r2SCAN gives ordered Sc$_{0.1}$Al$_{0.9}$N (P3m1) a formation enthalpy of -1.63 eV/atom.
r2SCAN+rVV10 gives the (100) surface of AgCoTe4 (P21/c) a surface energy γ of 0.46 J/m².
PBEsol predicts that sinoite (Si$_2$ON$_2$) has a total magnetic moment per atom of 0.00 Bohr magnetons per atom.
r2SCAN+U+rVV10 predicts that Ni2TiO4 (Fd-3m) has a formation enthalpy of -2.11 eV/atom.
r2SCAN gives AgYPoO (P4/nmm) a shear modulus of 36 GPa and a Young's modulus of 92 GPa.
r2SCAN gives Ga$_6$ZnON$_6$ (P6$_3$) a shear modulus of 100 GPa and a Young's modulus of 254 GPa.
HSE06 predicts that Ca$_3$NaGeSe$_3$ (I$\bar{4}$3m) has a calculated min. direct gap of 2.32 eV and a calculated energy gap including spin-orbit interaction of 2.13 eV.
r2SCAN gives the (001) face of CaSrSi (Pnma) (remark: on (001), C next to Ca and Sr, H to Si and Sr) a dissociative chemisorption energy of CH$_4$ with fragments on neighbouring sites at the r²SCAN level of -0.25 eV.